Calculated properties

Compound & System & Functional & Result \\
\hline
the first intermediate in the aqueous cleavage of the Si-N bond of SiF3-NHSi(OH)3 (a cluster model of silicon nitride) by OH⁻ & 3 further explicit waters, etchant at 1 mol/L, associative path; at this point: adduct & ωB97M-V/SMD//B3LYP-D4 & Si-N Wiberg bond order (bond to the leaving group) 0.72; intrinsic atomic orbital charge on the central Si 1.95 e; intrinsic atomic orbital charge on the leaving N -1.21 e; Si-O Wiberg bond order (new bond) 0.68 \\
the first transition state in the aqueous cleavage of the Si-N bond of SiF3-NHSiH3 (a cluster model of silicon nitride) by HCl & 3 further explicit waters, etchant at 1 mol/L, its parts already together, associative path; at this point: Si-O forms & ωB97M-V/SMD//B3LYP-D4 & Si-N Wiberg bond order (bond to the leaving group) 0.84; intrinsic atomic orbital charge on the central Si 2.02 e; intrinsic atomic orbital charge on the leaving N -1.20 e; Si-O Wiberg bond order (forming bond) 0.20 \\
fourth transition state in the aqueous cleavage of the Si-N bond of Si(NH2)2F-NHSiH3 (a cluster model of silicon nitride) by HF2⁻ & 1 further explicit water, etchant at 1 mol/L, associative path; at this point: H transfer & ωB97M-V/SMD//B3LYP-D4 & Si-N Wiberg bond order (bond to the leaving group) 0.48; intrinsic atomic orbital charge on the central Si 1.87 e; intrinsic atomic orbital charge on the leaving N -1.04 e \\
first intermediate in the aqueous cleavage of the Si-N bond of Si(NHSiH3)(OH)2-NHSiH3 (a cluster model of silicon nitride) by HF with H3O⁺ & 3 further explicit waters, etchant at 1 mol/L, its parts already together, associative path; at this point: adduct & ωB97M-V/SMD//B3LYP-D4 & Si-N Wiberg bond order (bond to the leaving group) 0.78; intrinsic atomic orbital charge on the central Si 1.84 e; intrinsic atomic orbital charge on the leaving N -1.19 e; Si-F Wiberg bond order (new bond) 0.47 \\
first transition state in the aqueous cleavage of the Si-N bond of Si(NHSiH3)2(OH)-NHSiH3 (a cluster model of silicon nitride) by F⁻ with NH4⁺ & 3 further explicit waters, etchant at 1 mol/L, its parts already together, associative path; at this point: Si-F forms & ωB97M-V/SMD//B3LYP-D4 & Si-N Wiberg bond order (bond to the leaving group) 0.53; intrinsic atomic orbital charge on the central Si 1.79 e; intrinsic atomic orbital charge on the leaving N -0.93 e; Si-F Wiberg bond order (forming bond) 0.09 \\
second intermediate in the aqueous cleavage of the Si-N bond of Si(NH2)2(OH)-NHSiH3 (a cluster model of silicon nitride) by water (helped by F⁻) & 3 further explicit waters, etchant at 1 mol/L, associative path; at this point: adduct & ωB97M-V/SMD//B3LYP-D4 & Si-N Wiberg bond order (bond to the leaving group) 0.73; intrinsic atomic orbital charge on the central Si 1.76 e; intrinsic atomic orbital charge on the leaving N -1.19 e \\
fourth transition state in the aqueous cleavage of the Si-N bond of Si(NH2)2F-NHSiH3 (a cluster model of silicon nitride) by H2O2 (keeping its O-O bond) & 3 further explicit waters, etchant at 1 mol/L, associative path; at this point: H transfer & ωB97M-V/SMD//B3LYP-D4 & Si-N Wiberg bond order (bond to the leaving group) 0.78; intrinsic atomic orbital charge on the central Si 1.84 e; intrinsic atomic orbital charge on the leaving N -1.18 e \\
fourth transition state in the aqueous cleavage of the Si-N bond of SiF3-N(SiH3)2 (a cluster model of silicon nitride) by water (helped by NH3) & 3 further explicit waters, etchant at 1 mol/L, associative path; at this point: Si-N breaks and H transfer & ωB97M-V/SMD//B3LYP-D4 & Si-N Wiberg bond order (bond to the leaving group) 0.38; intrinsic atomic orbital charge on the central Si 1.97 e; intrinsic atomic orbital charge on the leaving N -1.11 e \\
first intermediate in the aqueous cleavage of the Si-N bond of SiF2-NH in the ring SiF2NH(SiH2NH)2 (a cluster model of silicon nitride) by F⁻ & 3 further explicit waters, etchant at 1 mol/L, associative path; at this point: adduct & ωB97M-V/SMD//B3LYP-D4 & Si-N Wiberg bond order (bond to the leaving group) 0.63; intrinsic atomic orbital charge on the central Si 1.87 e; intrinsic atomic orbital charge on the leaving N -1.12 e; Si-O Wiberg bond order (new bond) 0.73 \\
fourth transition state in the aqueous cleavage of the Si-N bond of Si(NH2)(OH)2-NHSiH3 (a cluster model of silicon nitride) by HF2⁻ & 3 further explicit waters, etchant at 1 mol/L, associative path; at this point: Si-N breaks & ωB97M-V/SMD//B3LYP-D4 & Si-N Wiberg bond order (bond to the leaving group) 0.21; intrinsic atomic orbital charge on the central Si 1.87 e; intrinsic atomic orbital charge on the leaving N -0.98 e \\
first transition state in the aqueous cleavage of the Si-N bond of SiF3-N(SiH3)2 (a cluster model of silicon nitride) by HF with H3O⁺ & 3 further explicit waters, etchant at 1 mol/L, its parts already together, associative path; at this point: Si-F forms and H transfer & ωB97M-V/SMD//B3LYP-D4 & Si-N Wiberg bond order (bond to the leaving group) 0.81; intrinsic atomic orbital charge on the central Si 2.03 e; intrinsic atomic orbital charge on the leaving N -1.35 e; Si-F Wiberg bond order (forming bond) 0.14 \\
first Si-N hydrolysis intermediate (silicon nitride cluster model Si(NH2)2F-NHSiH3, HF-assisted, aqueous) & 3 further explicit waters, etchant at 1 mol/L, associative path; at this point: adduct & ωB97M-V/SMD//B3LYP-D4 & Si-N Wiberg bond order (bond to the leaving group) 0.78; intrinsic atomic orbital charge on the central Si 1.81 e; intrinsic atomic orbital charge on the leaving N -1.18 e; Si-O Wiberg bond order (new bond) 0.44 \\
the fifth intermediate in the aqueous cleavage of the Si-N bond of Si(NH2)2F-NHSiH3 (a cluster model of silicon nitride) by H3PO4 & 2 further explicit waters, etchant at 1 mol/L, associative path; at this point: adduct & ωB97M-V/SMD//B3LYP-D4 & Si-N Wiberg bond order (bond to the leaving group) 0.45; intrinsic atomic orbital charge on the central Si 1.82 e; intrinsic atomic orbital charge on the leaving N -0.92 e \\
second transition state of attack by aqueous HF with H3O⁺ on the SiCN model cluster Si(CH2SiH3)(OH)2-NHSiH3 (Si–N cleavage pathway) & 3 further explicit waters, etchant at 1 mol/L, its parts already together, associative path; at this point: Si-N breaks & ωB97M-V/SMD//B3LYP-D4 & Si-N Wiberg bond order (bond to the leaving group) 0.10; intrinsic atomic orbital charge on the central Si 1.88 e; intrinsic atomic orbital charge on the leaving N -1.00 e \\
third transition state in the aqueous cleavage of the Si-N bond of SiH(NH2)2-NHSiH3 (a cluster model of hydrogen-rich nitride or polysilazane) by HF & 3 further explicit waters, etchant at 1 mol/L, associative path; at this point: Si-O forms and H transfer & ωB97M-V/SMD//B3LYP-D4 & Si-N Wiberg bond order (bond to the leaving group) 0.76; intrinsic atomic orbital charge on the central Si 1.57 e; intrinsic atomic orbital charge on the leaving N -1.20 e; Si-O Wiberg bond order (forming bond) 0.07 \\
second intermediate in the aqueous cleavage of the Si-N bond of Si(NHSiH3)(NH2)2-NH2 (a cluster model of silicon nitride) by HF with H3O⁺ & 3 further explicit waters, etchant at 1 mol/L, its parts already together, associative path; at this point: adduct & ωB97M-V/SMD//B3LYP-D4 & Si-N Wiberg bond order (bond to the leaving group) 0.85; intrinsic atomic orbital charge on the central Si 1.74 e; intrinsic atomic orbital charge on the leaving N -1.03 e; Si-O Wiberg bond order (new bond) 0.71 \\
fourth intermediate in the aqueous cleavage of the Si-N bond of Si(NH2)3-NHCH3 (a cluster model of SiCN) by HF with H3O⁺ & 3 further explicit waters, etchant at 1 mol/L, its parts already together, associative path; at this point: adduct & ωB97M-V/SMD//B3LYP-D4 & Si-N Wiberg bond order (bond to the leaving group) 0.44; intrinsic atomic orbital charge on the central Si 1.78 e; intrinsic atomic orbital charge on the leaving N -0.60 e \\
second activated complex in the rupture of the Si–N bond of SiH(OH)2–NHSiH3 (a cluster mimicking silicon nitride) by HF2⁻ in aqueous medium & 3 further explicit waters, etchant at 1 mol/L, associative path; at this point: 2 H transfers & ωB97M-V/SMD//B3LYP-D4 & Si-N Wiberg bond order (bond to the leaving group) 0.59; intrinsic atomic orbital charge on the central Si 1.62 e; intrinsic atomic orbital charge on the leaving N -1.09 e \\
sixth transition state in the aqueous cleavage of the Si-N bond of Si(NH2)2F-NHSiH3 (a cluster model of silicon nitride) by HF & 6 further explicit waters, etchant at 1 mol/L, associative path; at this point: H transfer & ωB97M-V/SMD//B3LYP-D4 & Si-N Wiberg bond order (bond to the leaving group) 0.43; intrinsic atomic orbital charge on the central Si 1.84 e; intrinsic atomic orbital charge on the leaving N -0.92 e \\
first intermediate in the aqueous cleavage of the Si-N bond of Si(NH2)2F-NH2 (a cluster model of silicon nitride) by acid hydrolysis with H3O⁺ & 3 further explicit waters, etchant at 1 mol/L, associative path; at this point: adduct & ωB97M-V/SMD//B3LYP-D4 & Si-N Wiberg bond order (bond to the leaving group) 0.77; intrinsic atomic orbital charge on the central Si 1.81 e; intrinsic atomic orbital charge on the leaving N -1.02 e; Si-O Wiberg bond order (new bond) 0.45 \\
second transition state in the aqueous cleavage of the Si-N bond of Si(OH)3-N(SiH3)2 (a cluster model of silicon nitride) by F⁻ & 3 further explicit waters, etchant at 1 mol/L, associative path; at this point: H transfer & ωB97M-V/SMD//B3LYP-D4 & Si-N Wiberg bond order (bond to the leaving group) 0.43; intrinsic atomic orbital charge on the central Si 1.88 e; intrinsic atomic orbital charge on the leaving N -1.20 e \\
first intermediate in the aqueous cleavage of the Si-N bond of Si(NHSiH3)(OSiH3)(OH)-NHSiH3 (a cluster model of silicon oxynitride) by OH⁻ & 3 further explicit waters, etchant at 1 mol/L, associative path; at this point: adduct & ωB97M-V/SMD//B3LYP-D4 & Si-N Wiberg bond order (bond to the leaving group) 0.68; intrinsic atomic orbital charge on the central Si 1.76 e; intrinsic atomic orbital charge on the leaving N -1.16 e \\
third transition state in the aqueous cleavage of the Si-N bond of Si(NH2)2-NH in the ring Si(NH2)2NH(SiH2NH)2 (a cluster model of silicon nitride) by F⁻ & 3 further explicit waters, etchant at 1 mol/L, associative path; at this point: Si-N breaks & ωB97M-V/SMD//B3LYP-D4 & Si-N Wiberg bond order (bond to the leaving group) 0.29; intrinsic atomic orbital charge on the central Si 1.77 e; intrinsic atomic orbital charge on the leaving N -0.98 e \\
the second transition state in the aqueous cleavage of the Si-N bond of Si(OH)2-NH in the ring Si(OH)2NH(SiH2NH)2 (a cluster model of silicon nitride) by H3PO4 & 3 further explicit waters, etchant at 1 mol/L, associative path; at this point: H transfer & ωB97M-V/SMD//B3LYP-D4 & Si-N Wiberg bond order (bond to the leaving group) 0.38; intrinsic atomic orbital charge on the central Si 1.82 e; intrinsic atomic orbital charge on the leaving N -0.94 e \\
TS1 for H2SO4-assisted Si–N hydrolysis of Si(OH)3-NHSiH3 (Si3N4 cluster model) in water & 3 further explicit waters, etchant at 1 mol/L, its parts already together, associative path; at this point: Si-O forms & ωB97M-V/SMD//B3LYP-D4 & Si-N Wiberg bond order (bond to the leaving group) 0.51; intrinsic atomic orbital charge on the central Si 1.87 e; intrinsic atomic orbital charge on the leaving N -0.95 e; Si-O Wiberg bond order (forming bond) 0.21 \\
the sixth transition state in the aqueous cleavage of the Si-N bond of Si(NH2)2F-NHSiH3 (a cluster model of silicon nitride) by H2O2 (keeping its O-O bond) & 3 further explicit waters, etchant at 1 mol/L, associative path; at this point: H transfer & ωB97M-V/SMD//B3LYP-D4 & Si-N Wiberg bond order (bond to the leaving group) 0.52; intrinsic atomic orbital charge on the central Si 1.78 e; intrinsic atomic orbital charge on the leaving N -1.03 e \\
second activated complex in the rupture of the Si–N bond of Si(NH2)2(OH)–NHSiH3 (a cluster mimicking silicon nitride) by OH⁻ in aqueous medium & no further explicit waters, etchant at 1 mol/L, associative path; at this point: Si-N breaks and H transfer & ωB97M-V/SMD//B3LYP-D4 & Si-N Wiberg bond order (bond to the leaving group) 0.19; intrinsic atomic orbital charge on the central Si 1.80 e; intrinsic atomic orbital charge on the leaving N -1.24 e \\
first intermediate in the aqueous cleavage of the Si-N bond of SiF3-NHSiH3 (a cluster model of silicon nitride) by water (helped by acetic acid) & 3 further explicit waters, etchant at 1 mol/L, associative path; at this point: adduct & ωB97M-V/SMD//B3LYP-D4 & Si-N Wiberg bond order (bond to the leaving group) 0.80; intrinsic atomic orbital charge on the central Si 1.98 e; intrinsic atomic orbital charge on the leaving N -1.20 e; Si-O Wiberg bond order (new bond) 0.56 \\
first transition state in the aqueous cleavage of the Si-N bond of Si(NHSiH3)2(OH)-NHSiH3 (a cluster model of silicon nitride) by two HF & 3 further explicit waters, etchant at 1 mol/L, its parts already together, associative path; at this point: Si-F forms and H transfer & ωB97M-V/SMD//B3LYP-D4 & Si-N Wiberg bond order (bond to the leaving group) 0.54; intrinsic atomic orbital charge on the central Si 1.80 e; intrinsic atomic orbital charge on the leaving N -0.95 e; Si-F Wiberg bond order (forming bond) 0.10 \\
the intermediate in the aqueous cleavage of the Si-N bond of Si(CH3)2(NH2)-NHSiH3 (a cluster model of SiCN) by F⁻ & 3 further explicit waters, etchant at 1 mol/L, associative path; at this point: adduct & ωB97M-V/SMD//B3LYP-D4 & Si-N Wiberg bond order (bond to the leaving group) 0.56; intrinsic atomic orbital charge on the central Si 1.59 e; intrinsic atomic orbital charge on the leaving N -1.16 e; Si-F Wiberg bond order (new bond) 0.32 \\
sixth intermediate in the aqueous cleavage of the Si-N bond of Si(NH2)2F-NHSiH3 (a cluster model of silicon nitride) by water (helped by H2SO4) & 3 further explicit waters, etchant at 1 mol/L, its parts already together, associative path; at this point: adduct & ωB97M-V/SMD//B3LYP-D4 & Si-N Wiberg bond order (bond to the leaving group) 0.51; intrinsic atomic orbital charge on the central Si 1.87 e; intrinsic atomic orbital charge on the leaving N -0.95 e; Si-O Wiberg bond order (new bond) 0.83 \\
the second intermediate in the aqueous cleavage of the Si-N bond of Si(NHSiH3)2(NH2)-NH2 (a cluster model of silicon nitride) by HF2⁻ & 3 further explicit waters, etchant at 1 mol/L, associative path; at this point: adduct & ωB97M-V/SMD//B3LYP-D4 & Si-N Wiberg bond order (bond to the leaving group) 0.43; intrinsic atomic orbital charge on the central Si 1.75 e; intrinsic atomic orbital charge on the leaving N -0.77 e; Si-F Wiberg bond order (new bond) 0.45 \\